orthorhombic Ir2 Si1 in Pnma, #62, substitutional Bi on the Ir site (site 1 of 2), 1 in 16 by DFT-PBEsol => energy of substitution 3.51 eV
LaZnNiGe₂ in I-4m2, tetragonal, In incorporated on the Zn sublattice (InZn), 1 out of 5 by r2SCAN+rVV10 => energy of substitution 0.79 eV
In₅Al₂NP₆ in P1, triclinic, Ge incorporated on the P sublattice (GeP) (site 3 of 6), 1 out of 12 by BEEF-vdW (remark: doubtful: it includes the strain energy of another functional's geometry) => energy of substitution 1.99 eV
NiAs-type SnCu, Pt incorporated on the Sn sublattice (PtSn), 1 out of 16 by r2SCAN+D3(BJ)-ATM => energy of substitution 0.47 eV
ordered HfSb₀.₂₅As₀.₅P₀.₂₅ in P-6m2, hexagonal, Pb incorporated on the Sb sublattice (PbSb), 1 out of 4 by r2SCAN+SOC (remark: doubtful: it includes the strain energy of another functional's geometry) => energy of substitution 1.16 eV
HfPd₂In in P4/mmm, tetragonal, Al incorporated on the In sublattice (AlIn), at a (001) biaxial strain of +1.6% (ordered structure's axes), site fraction 1/8 by DFT-PBEsol => energy of substitution -0.14 eV
In₆TeS₃Se₂ in P3m1, trigonal, As incorporated on the S sublattice (AsS) (site 2 of 3), 1 out of 9 by vdW-DF2 (remark: doubtful: it includes the strain energy of another functional's geometry) => energy of substitution 1.50 eV
Nb₅Ir₄Rh in P4/mmm, tetragonal, Pd incorporated on the Rh sublattice (PdRh), 1 out of 4 by DFT-PBEsol => energy of substitution 0.13 eV
AuCuIn₂Te₄ in I-4, tetragonal, Pt incorporated on the Au sublattice (PtAu), 1 out of 5 by r2SCAN+SOC (remark: doubtful: it includes the strain energy of another functional's geometry) => energy of substitution 0.54 eV
BiSb2Te3 in P-3m1, N substituting for Te (next to 3 Sb), 1 in 18 by r2SCAN+rVV10 (remark: doubtful) => energy of substitution 2.31 eV
La₃Ir₂ in R-3, rhombohedral, Hf incorporated on the La sublattice (HfLa) (14-fold site), 1 out of 18 by DFT (r2SCAN) => energy of substitution 0.12 eV
Na₂CaSnBr₆ in R3, rhombohedral, Mg incorporated on the Na sublattice (MgNa) (site 2 of 2), 1 out of 6 by PBEsol+D3(BJ) => energy of substitution 1.37 eV
TiPt8 in I4/mmm, Lu substituting for Pt (next to 10 Pt and 2 Ti), 1 in 24 by DFT (r2SCAN) (remark: doubtful) => energy of substitution -2.76 eV
InSiTe₃ in P-31m, trigonal, Lu incorporated on the In sublattice (LuIn), 1 out of 6 by rVV10 => energy of substitution -2.37 eV
UCo₂Ge₂ in I4/mmm, tetragonal, Mn incorporated on the Co sublattice (MnCo), 1 out of 10 by DFT-PBEsol (remark: doubtful) => energy of substitution 0.32 eV
CaRu₂Ga₃ in Cmcm, orthorhombic, Co incorporated on the Ru sublattice (CoRu), 1 out of 8 by DFT-PBEsol => energy of substitution -0.03 eV
Ta₃NbMoS₁₀ in Cm, monoclinic, Cl incorporated on the S sublattice (ClS) (site 7 of 10), 1 out of 30 by optB88-vdW (remark: doubtful: it includes the strain energy of another functional's geometry) => energy of substitution -0.56 eV
LaTiPO in P4/nmm, tetragonal, Zr incorporated on the La sublattice (ZrLa), 1 out of 8 by DFT (r2SCAN) => energy of substitution 1.27 eV
stannite Cu₂ZnGeTe₄, Mg incorporated on the Cu sublattice (MgCu), 1 out of 8 by DFT-PBEsol => energy of substitution -0.86 eV
Gd₃YO₆ in R-3, rhombohedral, Lu incorporated on the Y sublattice (LuY) (site 2 of 2), 1 out of 4 by DFT-PBEsol => energy of substitution 0.08 eV
LiFeAl2O6 in C2/m, Co substituting for Fe, 1 in 5 by N12 (remark: not the ground state; doubtful: it includes the strain energy of another functional's geometry) => energy of substitution 1.35 eV
stibnite Sb2S3 in Pnma, Hg substituting for Sb (3-fold site), 1 in 16 by r2SCAN+D3(BJ) => energy of substitution 1.55 eV
ordered Sn₀.₈Ge₀.₂S₀.₈Se₀.₂ in Cm, monoclinic, In incorporated on the Sn sublattice (InSn) (site 1 of 4), 1 out of 12 by DFT (r2SCAN) (remark: doubtful: it includes the strain energy of another functional's geometry) => energy of substitution 0.01 eV
Cu₂SnTe₃ in Cm, monoclinic, Ag incorporated on the Cu sublattice (AgCu), 1 out of 10 by DFT (LDA) (remark: doubtful: it includes the strain energy of another functional's geometry) => energy of substitution 0.14 eV
Zr3S2Se4, Sb substituting for Se (site 1 of 2) in a sheet, 1 in 12 by DFT-PBEsol (remark: doubtful) => energy of substitution 2.43 eV
Ti₂Ru₃Ga in P-3m1, trigonal, Ge incorporated on the Ga sublattice (GeGa), 1 out of 6 by hybrid DFT (HSE06) => energy of substitution -0.54 eV
SrAuCuGe2 in I-4m2, Sn substituting for Ge, 1 in 10 by r2SCAN-L (remark: doubtful: it includes the strain energy of another functional's geometry) => energy of substitution 0.04 eV
TiWCr₂N₂ in P4mm, tetragonal, C incorporated on the N sublattice (CN) (next to 1 Cr, 1 Ti and 4 W), 1 out of 8 by DFT (r2SCAN) => energy of substitution 0.74 eV
cubic ZnS, Ag incorporated on the Zn sublattice (AgZn), 1 out of 27 by MACE-MPA-0 (machine-learned potential) => energy of substitution 1.97 eV
Ga₄Al₃P₇ in Imm2, orthorhombic, In incorporated on the Ga sublattice (InGa) (site 2 of 2), 1 out of 8 by DFT-PBEsol => energy of substitution 0.50 eV
ordered Sn₀.₇₅Ge₀.₂₅S₀.₂₅Se₁.₇₅ in P3m1, trigonal, Bi incorporated on the Se sublattice (BiSe) (site 6 of 7), 1 out of 21 by GAM (remark: doubtful: it includes the strain energy of another functional's geometry) => energy of substitution 0.98 eV
MoAl₅ in P6₃22, hexagonal, Be incorporated on the Al sublattice (BeAl) (site 1 of 3), 1 out of 40 by PET-OMat-S (machine-learned potential) => energy of substitution 0.85 eV